When Ga1 In1 Se2 Te1 (Cm, monoclinic) is calculated with DFT (LDA), the density of states within about 0.2 eV of the Fermi energy is 0.228 states/eV per atom. When ordered Mg<sub>0.2</sub>Cd<sub>0.8</sub>O (Cm, monoclinic) (at 10 GPa) is calculated with HSE06@PBE, the calculated band gap E<sub>g</sub> is 1.46 eV. When ordered Ga<sub>0.5</sub>In<sub>0.5</sub>As<sub>0.5</sub>Sb<sub>0.5</sub> (C2/m, monoclinic) (at 6 GPa) is calculated with DFT-PBEsol, the lattice parameter a is 5.812 Å, the b-axis length is 5.497 Å, the lattice constant c is 5.906 Å, the crystallographic density D<sub>x</sub> is 7.615 g/cm3, the mean nearest-neighbour (NN) spacing is 2.748 Å and the minimum first-shell coordination distance d<sub>min</sub> of Ga is 2.748 Å. When Ag2PdH4 (I4/mmm) is calculated with rSCAN, the density of states within about 0.2 eV of the Fermi energy is 0.031 states/eV per atom. When TiGe (P63/mmc) is calculated with RPBE, the density of states within about 0.2 eV of the Fermi energy is 0.299 states/eV per atom. In experiments on HgI2 (P42/nmc), the shear modulus is 5.85 GPa (tetragonal, 293 K, Hill average of single-crystal elastic constants, ultrasonic pulse). We ran DFT (LDA) on alpha-HgI2 (P42/nmc) and found that its G<sub>Hill</sub> is 6.83 GPa, its Young's modulus E in the Hill approximation is 18.15 GPa, its elastic stiffness c11 is 35.43 GPa, its elastic stiffness c12 is 8.02 GPa and its elastic stiffness c13 is 14.32 GPa. We ran PET-OMat-S (machine-learned potential) on Te2 W1 (Pa-3, cubic) and found that its atomic volume is 25.3 Å3/atom. When Hf1 O4 Si1 (Cmmm, orthorhombic) is calculated with GW (G₀W₀@LDA), the calculated direct gap E<sub>g</sub>,dir is 3.977 eV. We ran PBE+D4 on ordered Mg<sub>0.75</sub>Zn<sub>0.25</sub>O (P3m1, trigonal) ((11-20) plane strained biaxially by +3%, remaining dimensions unchanged) and found that its hole effective mass m<sub>h</sub>* harmonically averaged over directions is 1.031 mₑ. We ran DFT-PBEsol on a 2D sheet of Cl2 N2 Sb1 V1 (strained -1.6% along both in-plane axes) (remark: doubtful) and found that its workfunction is 5.66 eV. We ran SevenNet-0 (machine-learned potential) on Fe1 Ge1 La1 (P-62m, hexagonal) and found that its G<sub>Hill</sub> is 15.65 GPa, its Young's modulus E in the Hill approximation is 42.96 GPa, its elastic stiffness c11 is 57.91 GPa, its elastic stiffness c12 is 44.78 GPa, its elastic stiffness c13 is 56.72 GPa and its elastic stiffness c33 is 119.8 GPa. We ran DFT (r2SCAN) on Ag4 O4 V1 (I-4, tetragonal) (remark: doubtful: it includes the strain energy of another functional's geometry) and found that its ΔE<sub>f</sub> is -1.09 eV atom⁻¹.